Formula  Symmetry  Case  Functional  Remark  Result
beta-Si3N4  -  substitutional Er on the Si site  r2SCAN with HSE06 band edges  this method missed its lab check on levels  zero-phonon line (ZPL) for electron capture at q = 0 4.96 eV; dFC (electron capture, initial charge state 0) 2.16 eV; 300 K emission peak width (FWHM) for capture of a CBM electron by the 0 charge state 0.94 eV
monoclinic ZrO2  -  Au interstitial defect  DFT (r2SCAN)  this charge state isn't settled  nearest-neighbour Au–O distance, charge state -2 2.27 Å; nearest-neighbour Au–O distance, charge state -3 2.33 Å
Si(111) with one H on each top Si atom  -  etch step (*Si)SiI3 + I(g) → *Si• + SiI4(g) (I• breaking the last Si-Si back bond), in-plane supercell area: 1.15 nm2  r2SCAN+rVV10  this method missed its lab check on barriers; a lower path may exist; its electronic state is in doubt; semilocal DFT tends to lower or remove radicals' barriers; without the halogen atom's spin-orbit coupling  transition state energy with respect to the separated reactants 0.54 eV
gas-phase dissociative electron attachment e⁻ + Mo(NtBu)2(NH2) → Mo(NtBu)2 + NH2⁻  -  -  r2SCAN-D4//ωB97X-D3(BJ)  not checked against measurements; a ground state's spin is unsure  reaction threshold energy from thermochemistry at 0 K 3.41 eV
an isolated pair of neutral Zn and Ga atoms  -  lowest electronic state found, positive if the Ga end is positive  scalar-relativistic r2SCAN  -  permanent dipole moment (PDM) at R = 1.2 Å 0.01 D; permanent dipole moment (PDM) at R = 1.3 Å -0.09 D; permanent dipole moment (PDM) at R = 1.4 Å -0.21 D; permanent dipole moment (PDM) at R = 1.5 Å -0.14 D; permanent dipole moment (PDM) at R = 1.6 Å -0.24 D; permanent dipole moment (PDM) at R = 1.8 Å -0.37 D
amorphous phase of InGaZnO4 (270 K/ps quench)  -  O atom (bonded to 1 In, 2 Ga and 1 Zn; 2.96 Å from the defect) at an O vacancy (charge +2; the missing O was bonded to 1 In, 1 Ga and 1 Zn; nearest metals In at 2.6 Å, Zn at 2.7 Å, Zn at 2.8 Å, Ga at 2.9 Å and In at 3.1 Å)  LAK on r2SCAN geometries  such values missed their lab check; a learned potential made the glass; includes a lasting rearrangement of the glass  oxygen-17 quadrupolar coupling C_Q -2.38 MHz
the reaction Ru(MeCp)2* → Ru(cyclo[C(CH2)CHCHCHCH])(MeCp)* + H* on Ru(0001)  -  -  optB88-vdW//rev-vdW-DF2  this method puts whole depositions too far uphill  reaction energy with each species adsorbed separately -1.80 eV
Nb  -  Re–vacancy pair, in the lowest-energy configuration along its migration path  DFT (PBEsol)  this method missed its lab check  lowest principal value of the force dipole tensor (positive when it dilates the crystal) -13.2 eV; intermediate eigenvalue of the elastic dipole tensor (positive for lattice expansion) -13.2 eV; largest eigenvalue of the defect force-dipole tensor (positive when the defect expands the lattice) -12.7 eV
amorphous mixed oxide of indium, gallium and zinc in the atomic proportions 5:1:6  -  Zn atom (neighbours O at 1.96, 1.97, 1.97 and 2.14 Å; H at 1.73 Å; nearest metal Zn at 2.65 Å; 1.73 Å from the defect) at interstitial H (charge 0; as H on metal; nearest metals Zn at 1.7 Å, Zn at 1.7 Å, In at 3.0 Å, Ga at 3.3 Å and Zn at 3.7 Å)  DFT (r2SCAN)  a learned potential made the glass; the structure isn't a minimum in HSE06; this form is never the stable one in HSE06  s-projected atomic spin population (PAW sphere) -0.010 electrons; p contribution to the atom's net spin in its projector augmented-wave (PAW) sphere -0.006 electrons; atomic d spin population ρd within the PAW radius 0.090 electrons
a-SiC:H (42 at.% H, Si40C44H60)  -  reaction Si-H + H2 → Si-H + H2 of one molecule with one Si-H bond, one 1.48 Å bond taken as typical, bond lengths at the attacked Si: 1.48 Å to H and 1.85, 1.87, 1.89 Å to C, outgoing H attached to 1 Si  r2SCAN on r2SCAN+rVV10 geometries  barely checked against measurements; the glass is a bond-switching model; other bonds change too; probably about 0.2 eV too low, to judge by coupled cluster on molecules  barrier height ΔE‡ relative to the infinitely separated molecule and glass 2.79 eV; Ea (from the molecule's lowest state next to the bond) 2.79 eV
GaN  -  missing Ga atom adjacent to substitutional As on the N site, lowest formation energy configuration for each q  DD-r2SCAN  not checked against measurements  (2-/3-) triple acceptor level above the valence band 3.35 eV; dε(-2/-3)/dP, referenced to the VBM 29 meV/GPa; pressure coefficient of EC − ε(-2/-3) 9 meV/GPa
methyl-terminated amorphous SiO2 with residual OH (2.8 Si-CH3 and 1.4 OH per nm²), a model of SiOCH  -  reaction O-H* + Ta(NMe2)5 → O-Ta(NMe2)4* + HNMe2 (Ta(NMe2)5 = pentakis(dimethylamido)tantalum), 1.45 nm² periodic slab model  r2SCAN+rVV10  this method missed its lab check on barriers; one patch of a glass that a learned potential made; the slab may have a lower form  reaction barrier from the adsorbed state 0.08 eV; ETS relative to the separated reactants -0.88 eV
cubic Ag  Fm-3m, No. 225  Fe on Ag's site at the intrinsic stacking fault on (111)  RPBE on r2SCAN geometries  not checked against measurements; an electronic state is unsure  segregation energy at the site closest to the fault plane (negative = bound) 0.019 eV; minimum segregation energy among sites near the fault, negative if attractive -0.002 eV
1,2,4-triazole adsorbed on bare Co(0001)  -  molecular adsorption, coverage 1.19 nm⁻²  vdW-DF2  the same calculation in r2SCAN+rVV10 missed its lab check  adsorption energy, defined as E(adsorbate/surface) − E(surface) − E(free adsorbate) -0.75 eV
the gas-phase dissociation n-C3F7OCF=CF2 → CF3CFCF2OCFCF2 + F  -  parent molecule: perfluoro(propyl vinyl ether)  ωB97M-V//ωB97X-D3(BJ)  not checked against measurements  bond dissociation energy at 0 K 5.00 eV
electron-induced loss of a singly charged chlorine cation from gas-phase V(CF3)Cl3 leaving neutral V(CF3)Cl2 and 2 free electrons  -  -  PBE0-D3(BJ)//ωB97X-D3(BJ)  not checked against measurements  reaction threshold energy from thermochemistry at 0 K 16.24 eV
orthorhombic Ni5Al3  Cmmm, No. 65  Ni-rich by 0.2 at.%, lattice parameter a smaller than b  r2SCAN + transition-state theory with r2SCAN vibrations  this method missed its lab check on diffusion in compounds; a lower path may exist  activation energy for net-transport (not tracer) diffusion of Ni along the b axis at 300 °C 2.67 eV; log10 D_Ni (cm²/s) at 100 °C, ∥ b, net transport, not tracer -36.9; log10 D_Ni (cm²/s) at 300 °C, ∥ b, net transport, not tracer -24.3; log10 D_Ni (cm²/s) at 400 °C, ∥ b, net transport, not tracer -20.8; D0,b(Ni), net-transport diffusion coefficient, not tracer 0.1 cm²/s; ΔV* for Ni diffusion ∥ b (net transport, not tracer) 0.78 atomic volumes
gas-phase dissociation AlMe → Al + CH3  -  -  B2GP-PLYP-D3(BJ)//ωB97X-D3(BJ)  not checked against measurements  bond dissociation energy at 0 K 2.97 eV
amorphous mixed oxide of indium, gallium and zinc in the atomic proportions 1:4:1  -  12 Zn atoms, melt-quench model no. 1, without defects  HSE06 on r2SCAN geometries  such values missed their lab check; a learned potential made the glass  mean absolute ⁶⁷Zn quadrupolar coupling constant C_Q over all sites 23.5 MHz; mean absolute ⁶⁷Zn quadrupolar coupling constant C_Q over the 9 sites coordinated by 4 O atoms 26.2 MHz; mean absolute ⁶⁷Zn quadrupolar coupling constant C_Q over the 3 sites coordinated by 5 O atoms 15.2 MHz
bulk solid phase of ZnCl2  Pna21  etch reaction ZnCl2(s) + HCOOH(g) → ZnCl(HCOO)(g) + HCl(g)  r2SCAN+rVV10  -  overall reaction energy per removed atom 2.06 eV
cubic RuAl  Pm-3m, No. 221  step along [1-10] on the (110) surface, stepped (5 5 -1) surface, 14.9 Å terraces separated by unreconstructed monolayer-high steps, edge termination favored by PBEsol at the middle of the chemical potential range, least coordinated site Al with 7 neighbors, 0.5 Al atoms per period above the bulk-plus-terrace count  DFT (PBEsol)  -  relaxation-induced lowering of the step energy E_step per repeat unit along the edge 90 meV; number of extra broken bonds per step period relative to the terraces (3.09 Å cutoff) 4; period along the step edge 4.21 Å; step height h 2.11 Å
zincblende GeSi  -  substitutional In on the Ge site, Δμi = 0 for all elements, relative to the elemental phases  rev-vdW-DF2 with HSE06 band edges  not checked against measurements  ΔHf (EF = E_VBM + Eg/2) 1.23 eV; stable charge state q at midgap EF -1 e
monoclinic HfO2  -  substitutional C on the O site adjacent to substitutional C on the O site, charge 0, on the O site with 4 Hf at 2.14 to 2.25 Å and the O site with 3 Hf at 2.04 to 2.14 Å, atom: C with 1 C at 1.39 Å and 3 Hf at 2.16 to 2.39 Å, part of the defect  DFT (r2SCAN)  -  QTAIM atomic charge of C in the ground state -0.92 e
reaction Ru(Me-amd)2* → Ru(Me-amd)* + Me-amd* on Ru/Si-terminated CsCl-type RuSi(110)  -  Me-amd: N,N'-dimethylacetamidinate  rev-vdW-DF2  this method puts whole depositions too far uphill  reaction energy with each species adsorbed separately 0.72 eV